Calculated properties

RbKNaAs (No. 216) was studied in LDA (remark: without LO-TO splitting), where its top optical phonon equals 145 cm⁻¹.
Within r2SCAN, AgAuZnSiSe4 (I-4) is found to have a lowest optical phonon at the zone centre (negative if imaginary) of -28.90 cm⁻¹.
In2AlSb3 (No. 8) was studied in PBEsol, where its highest zone-centre vibration of the computed cell equals 297.2 cm⁻¹.
Within HSE06, Li2Pd3Zn (P4/mmm) is found to have a theoretical band gap of 0.00 eV.
Within vdW-DF2, La2Te2S (R-3m) (remark: without LO-TO splitting) is found to have a top optical phonon of 198 cm⁻¹.
2H-SiC (No. 186) was studied in PBEsol, where its lowest optical phonon at the zone centre (negative if imaginary) equals 253.4 cm⁻¹.
ZrIrCoAl (F-43m) was studied in mBEEF, where its net moment equals 0.25 μB per atom.
LaBi2O4Br (No. 123) (+1.6% uniaxial strain along [100], other dimensions held) was studied in PBEsol (remark: without LO-TO splitting), where its top optical phonon equals 491 cm⁻¹.